Calculated properties

1. thermal ALD process for CoSi with Co(CO)₃(NO) as the first precursor and Si₂H₆ as the second reactant on Co- and Si-co-terminated CoSi(100), doses: 10 Pa for 2 s then 100 Pa for 10 s, with 5 s purges: a mean-field microkinetic model on r²SCAN+rVV10//rev-vdW-DF2 (worse than guessing on published processes) (remark: this model missed its lab check; growth from the precursor alone may be false; the model has no sink for the precursor's carbon, so any that stays limits growth; saturation is unsure, as dense layers rebuild the surface; the slab's lower magnetic state isn't used; self-limited growth, off the film's composition, with solid SiO2 favoured; the precursor alone deposits more if its residues can form a compound; not yet steady) net number of Co atoms deposited per unit area per cycle at 300 °C 8.9 atoms/nm², net number of Si atoms deposited per unit area per cycle at 300 °C 18 atoms/nm²